Computed values

We ran GFN1-xTB (tight binding) on Si5CGe4 [Imm2] (+1.5% biaxial strain in the (001) plane, other dimensions held) and found that its energy relative to the unstrained cell is 5.346 meV/atom and its mean in-plane stress, positive in tension is 2.705 GPa. When NbW2MoSi8 [Cmmm, orthorhombic] (biaxially strained by +3% in the (100) plane) is calculated with SCAN (remark: doubtful: the average over energy may be far from the value at the Fermi level itself, and can even change the other way), the density of states within about 0.4 eV of the Fermi level is 0.238 states/eV per atom.